CuAgB₂Se₄ [I4̄, tetragonal] was studied in r2SCAN (remark: doubtful: the cell and its end members may not have kept one structure), where its energy of mixing from CuBSe2 and AgBSe2 in the I-42d structure equals 27.09 meV/atom.